| Formula | Symmetry | System | Method | Remark | Electron affinity [eV] |
|---|---|---|---|---|---|
| ZrSnSSe3 | Pm | sheet, 2 layers | rev-vdW-DF2 | doubtful | 5.60 |
| monoclinic SrSbO2Cl | P21/m, no. 11 | (010) surface, 6.2 Å thick film | HSEsol | - | 1.54 |
| tetragonal In3PAs2 | I-4m2, no. 119 | (100) surface, 8.5 Å thick film | r²SCAN | - | 3.96 |
| monoclinic Ca2AlTaO6 | P21/c, no. 14 | (010) surface, 5.4 Å thick film | HSE06 | - | 1.40 |
| orthorhombic In3Ga2As3Sb2 | Imm2, no. 44 | (100) surface, 8.6 Å thick film | HSE06 | - | 3.70 |
| rhombohedral Li2CaAg2P2 | R-3m, no. 166 | (10-11) surface, 7.3 Å thick film | PBEsol | - | 3.09 |
| monoclinic K2SCl6 | C2/m, no. 12 | (001) surface, 11.1 Å thick film | HSE06 | - | 3.66 |
| tetragonal In2SnSe | I-42d, no. 122 | (110) surface, 6.7 Å thick film | r²SCAN | - | 4.19 |
| GaAlP2 | R-3m | (11-20) surface, 9.6 Å film | HISS+SOC | - | 4.09 |
| rhombohedral RbRuF6 | R-3m, no. 166 | (11-20) surface, 11.7 Å thick film | PBEsol | - | 6.65 |
| monoclinic BeCdHgTe3 | Cm, no. 8 | (010) surface, 10.9 Å thick film | PBEsol | - | 3.81 |
| CuSO4 | - | two-dimensional crystal | SOGGA | - | 6.69 |